DFT results

Measurements on SnBr2 (Pnma) find a density of 4.92 g/cm³ and a cohesive energy of 2.71 eV per atom (heats of formation). At the r²SCAN+rVV10 level, orthorhombic SnBr₂ (#62) shows a theoretical density of 4.49 g/cc, an energy relative to competing phases of 43 meV/atom and a cohesive energy per atom of 2.93 eV per atom.

According to r²SCAN+rVV10, orthorhombic HgAu₂SiTe₄ (#23) has a theoretical density of 7.94 g/cc and a cohesive energy per atom of 2.96 eV per atom.

In experiments on Mn2F5 (phase not stated), the density is 3.93 g/cm³ (powder, X-ray density from the cell, X-ray diffraction). At the r²SCAN+U level, Mn2F5 (Immm) shows a theoretical density of 3.56 g/cc and an energy relative to competing phases of 42 meV/atom.

According to DFT (PBE), orthorhombic Cs₂BeSiS₄ (#44) has a theoretical density of 2.98 g/cc, an energy relative to competing phases of 6 meV/atom and a cohesive energy per atom of 3.90 eV per atom.

At the r²SCAN+rVV10 level, tetragonal BaZnBr₄ (#141) shows a theoretical density of 3.96 g/cc, an energy relative to competing phases of 47 meV/atom and a cohesive energy per atom of 3.38 eV per atom.

When HfNiSn (AgAsMg type, F-43m) is measured, the density is 10.5 g/cm³ (powder, X-ray density). At the DFT (PBE) level, hexagonal HfNiSn (#190) shows a theoretical density of 11.07 g/cc, an energy relative to competing phases of 184 meV/atom, a cohesive energy per atom of 5.22 eV per atom and a DOS at E_F of 0.81 per eV per atom.

According to DFT (r2SCAN), monoclinic NaAu₂Ga₂ (#12) has a theoretical density of 9.25 g/cc, an energy relative to competing phases of 0 meV/atom, a cohesive energy per atom of 3.05 eV per atom and a DOS at E_F of 0.24 per eV per atom.

According to r²SCAN+rVV10, monoclinic ZrCI (#12) has a theoretical density of 6.00 g/cc, an energy relative to competing phases of 147 meV/atom, a cohesive energy per atom of 5.87 eV per atom and a DOS at E_F of 0.25 per eV per atom.

At the DFT (r2SCAN) level, triclinic Cs₂ThI₃Cl₃ (#1) shows a theoretical density of 4.16 g/cc, an energy relative to competing phases of 9 meV/atom and a cohesive energy per atom of 3.73 eV per atom.

According to DFT (r2SCAN), rhombohedral MgFeO₃ (#146) has a theoretical density of 4.42 g/cc and a cohesive energy per atom of 5.01 eV per atom.

At the DFT (PBE) level, rhombohedral Li₅Si₂ (#166) shows a theoretical density of 1.52 g/cc, an energy relative to competing phases of -4 meV/atom, a cohesive energy per atom of 2.73 eV per atom and a DOS at E_F of 0.15 per eV per atom.

According to DFT (r2SCAN), hexagonal VMo₂P₃ (#187) has a theoretical density of 6.62 g/cc, an energy relative to competing phases of 18 meV/atom, a cohesive energy per atom of 5.11 eV per atom and a DOS at E_F of 0.56 per eV per atom.

According to r²SCAN+rVV10, monoclinic FrSb₃F₁₀ (#12) has a theoretical density of 4.82 g/cc and an energy relative to competing phases of 80 meV/atom.

According to DFT (PBE), trigonal Ta₅C₄ (#164) has a theoretical density of 14.48 g/cc, an energy relative to competing phases of 29 meV/atom, a cohesive energy per atom of 8.62 eV per atom and a DOS at E_F of 0.47 per eV per atom.

At the r²SCAN+rVV10 level, monoclinic Cs₃TlV₂O₆F₂ (#8) (non-spin-polarized) shows a theoretical density of 4.83 g/cc and a cohesive energy per atom of 4.92 eV per atom.

According to r²SCAN+U, orthorhombic Sr₄Mn₃O₉ (#71) has a theoretical density of 5.30 g/cc, an energy relative to competing phases of 40 meV/atom and a DOS at E_F of 0.06 per eV per atom.

According to DFT (r2SCAN), orthorhombic ScIrS₃ (#62) has a theoretical density of 6.38 g/cc, an energy relative to competing phases of 139 meV/atom and a cohesive energy per atom of 5.22 eV per atom.

According to DFT (r2SCAN), KMnGa2As (P4/nmm) has a theoretical density of 4.64 g/cc, an energy relative to competing phases of 83 meV/atom, a cohesive energy per atom of 2.88 eV per atom and a DOS at E_F of 0.15 per eV per atom.

At the DFT (PBE) level, cubic Pd₆Tl₂B (#225) shows a theoretical density of 12.15 g/cc, an energy relative to competing phases of -43 meV/atom, a cohesive energy per atom of 3.90 eV per atom and a DOS at E_F of 0.45 per eV per atom.

According to DFT (r2SCAN), rhombohedral Li₄CuAl₃O₈ (#166) has a theoretical density of 3.83 g/cc, an energy relative to competing phases of 9 meV/atom and a cohesive energy per atom of 5.27 eV per atom.

At the r²SCAN+U level, trigonal Ca₂FeO₄ (#157) shows a theoretical density of 4.06 g/cc and an energy relative to competing phases of 35 meV/atom.

According to DFT (r2SCAN), Tl2AlF5 (P4/mmm) has a theoretical density of 7.08 g/cc, an energy relative to competing phases of 64 meV/atom and a cohesive energy per atom of 4.38 eV per atom.

According to r²SCAN+U+rVV10, tetragonal Cs₂MoCl₄ (#123) has a theoretical density of 3.20 g/cc and an energy relative to competing phases of 94 meV/atom.

According to DFT (r2SCAN), tetragonal Sr₂Cu₂MnO₂Se₂ (#139) has a theoretical density of 5.90 g/cc, an energy relative to competing phases of 100 meV/atom and a cohesive energy per atom of 4.49 eV per atom.